First-principles data

Crystal; System; Functional; Remark; Change in work function on coating (the step in the vacuum level, with no band bending) [eV]
clean MgO(100); ordered monolayer of the amine C6H7N (R-NH2 → RNH2*, R = phenyl), 3.79 molecules per square nanometre, with 2 in the computational cell; rev-vdW-DF2; "this kind of calculation missed its lab check; such changes were mostly too negative"; -0.54
(-111) face of bare monoclinic ZrO2; ordered monolayer of the thiol C11H22S (R-SH → RS* + H*, R = undec-10-enyl, H* on a surface anion), 2.25 molecules per square nanometre, with 1 in the computational cell; optB88-vdW on rev-vdW-DF2 geometries; "this kind of calculation missed its lab check; such changes were mostly too negative"; -0.66